Computed values

Crystal, System, Method, Remark, Result
"thermal ALD of HfSi on Si-terminated HfSi(210) (axes b < c < a) from HfBr4, then SiH2I2", "doses: 10 Pa for 2 s then 100 Pa for 10 s, with 5 s purges", a mean-field microkinetic model on optB88-vdW//rev-vdW-DF2 (worse than guessing on published processes), "this model missed its lab check; some by-products' volatility is assumed; no growth of HfSi; that may be false, as this functional puts deposition too far uphill", net Hf growth per cycle (100 °C) 0.00 atoms/nm²; net Si growth per cycle (100 °C) 0.00 atoms/nm²; net Hf growth per cycle (200 °C) 0.00 atoms/nm²; net Si growth per cycle (200 °C) 0.00 atoms/nm²; net Hf growth per cycle (300 °C) 0.00 atoms/nm²; net Si growth per cycle (300 °C) 0.00 atoms/nm²
"thermal ALD of HfN on Hf/N-terminated HfN(100) from Hf(N(CH3)2)4, then (CH3)3CNH2", "doses: 10 Pa for 2 s then 100 Pa for 10 s, with 5 s purges", a mean-field microkinetic model on optB88-vdW//rev-vdW-DF2 (worse than guessing on published processes), "this model missed its lab check; the model lacks some of a nitride's states, so a lack of growth may be false; growth from the precursor alone may be false; the model has no sink for the precursor's carbon, so any that stays limits growth; no growth of HfN, with solid C favoured; that may be false, as this functional puts deposition too far uphill", net Hf growth per cycle (100 °C) 0.00 atoms/nm²; net N growth per cycle (100 °C) 0.00 atoms/nm²; net Hf growth per cycle (200 °C) 0.00 atoms/nm²; net N growth per cycle (200 °C) 0.00 atoms/nm²; net Hf growth per cycle (300 °C) 0.00 atoms/nm²; net N growth per cycle (300 °C) 0.00 atoms/nm²